DFT results

crystal, space group, system, method, result
ScAlSi, No. 139, -, SG4, electronic density of states near the Fermi level (within about 0.2 eV) 0.426 states/eV per atom
Al3NSb2, No. 119, -, PBEsol, electronic density of states near the Fermi level (within about 0.2 eV) 0.210 states/eV per atom
TaW3Mo2, Cmm2, -, LDA, electronic density of states near the Fermi level (within about 0.2 eV) 0.453 states/eV per atom
W2TaMo3, No. 10, at the lattice parameters of Ti2TaMo3, LAK, electronic density of states near the Fermi level (within about 0.2 eV) 0.383 states/eV per atom
MgYAu2, No. 225, -, LDA, electronic density of states near the Fermi level (within about 0.2 eV) 0.522 states/eV per atom; Fermi velocity averaged over the Fermi surface 7.329 10⁵ m/s; Hill shear modulus 20.55 GPa; Young's modulus (Voigt–Reuss–Hill average) 57.87 GPa; elastic stiffness constant C11 133.8 GPa; elastic stiffness constant C12 89.93 GPa
LiFe2SiP, No. 107, -, r2SCAN+rVV10, electronic density of states near the Fermi level (within about 0.2 eV) 0.491 states/eV per atom
CaCo2O6, P-31m, -, TASK, electronic density of states near the Fermi level (within about 0.2 eV) 0.532 states/eV per atom; spin polarization ratio near the Fermi energy -100 %; largest on-site spin moment 1.227 Bohr magnetons
V3CN2, No. 38, at the lattice parameters of Ta3CN2, TM, electronic density of states near the Fermi level (within about 0.2 eV) 0.335 states/eV per atom
VRh, No. 51, -, HSE03, electronic density of states near the Fermi level (within about 0.2 eV) 0.895 states/eV per atom; Fermi velocity averaged over the Fermi surface 3.770 10⁵ m/s
A15 Nb3Pt, Pm-3n, -, MS2, electronic density of states near the Fermi level (within about 0.2 eV) 1.277 states/eV per atom
LiScCuAl, No. 216, -, MS2, electronic density of states near the Fermi level (within about 0.2 eV) 0.140 states/eV per atom
VAu4, No. 139, "(001) biaxial strain, ε = -1.5%", HSE03, electronic density of states near the Fermi level (within about 0.2 eV) 0.488 states/eV per atom; strain energy E_s 2.874 meV/atom; avg. in-plane stress (+ = tension) -1.949 GPa
VTaC2, No. 166, at the lattice parameters of HfTaC2, r²SCAN, electronic density of states near the Fermi level (within about 0.2 eV) 0.496 states/eV per atom; Fermi velocity averaged over the Fermi surface 4.103 10⁵ m/s; intraband plasma frequency ω_p (isotropic average) 4.659 eV; basal-plane Drude plasma energy ħω_p 5.006 eV; unscreened plasma frequency along c 3.875 eV; directionally averaged resistivity–mean free path product 10.58 10⁻¹⁶ Ω m²
ordered Ge0.1Sn0.9, No. 160, "(0001) biaxial strain, ε = +1.5%", LDA, electronic density of states near the Fermi level (within about 0.2 eV) 0.056 states/eV per atom; strain energy E_s 4.608 meV/atom; avg. in-plane stress (+ = tension) 1.475 GPa
titanium monosilicide (TiSi), No. 123, -, OFR2, electronic density of states near the Fermi level (within about 0.2 eV) 0.917 states/eV per atom
MoPt, No. 51, -, HSE06, electronic density of states near the Fermi level (within about 0.2 eV) 0.396 states/eV per atom; Fermi velocity averaged over the Fermi surface 6.431 10⁵ m/s
Ag2Sb, Fm-3m, on the lattice of Rh2Sb, LAK, electronic density of states near the Fermi level (within about 0.2 eV) 0.308 states/eV per atom; Fermi velocity averaged over the Fermi surface 11.08 10⁵ m/s
Pt3Al, No. 221, "(110) biaxial strain, ε = -1.6%", PBEsol, electronic density of states near the Fermi level (within about 0.2 eV) 0.634 states/eV per atom; Fermi velocity averaged over the Fermi surface 3.918 10⁵ m/s; strain energy E_s 10.37 meV/atom; avg. in-plane stress (+ = tension) -7.179 GPa
Zr3ZnN, No. 221, -, HSE06, electronic density of states near the Fermi level (within about 0.2 eV) 0.366 states/eV per atom
perovskite Ti3AlC, -, -, LDA, electronic density of states near the Fermi level (within about 0.2 eV) 0.562 states/eV per atom
SrCu3O4, No. 65, -, TM, electronic density of states near the Fermi level (within about 0.2 eV) 0.076 states/eV per atom; spin polarization ratio near the Fermi energy 41.12 %; largest on-site spin moment 0.484 Bohr magnetons
VNb2N3, No. 8, -, BEEF-vdW, electronic density of states near the Fermi level (within about 0.2 eV) 0.160 states/eV per atom
TaMnTe4, No. 10, -, rVV10, electronic density of states near the Fermi level (within about 0.2 eV) 0.607 states/eV per atom; spin polarization ratio near the Fermi energy 7.75 %; Hill shear modulus 15.00 GPa; Young's modulus (Voigt–Reuss–Hill average) 38.56 GPa; largest on-site spin moment 3.378 Bohr magnetons; Poisson's ratio (Hill) 0.286
AgAl4, No. 166, "+2% strain along [11-20], no Poisson relaxation", PBEsol, electronic density of states near the Fermi level (within about 0.2 eV) 0.330 states/eV per atom; strain energy E_s 3.129 meV/atom; σ_uniaxial (tensile > 0) 2.912 GPa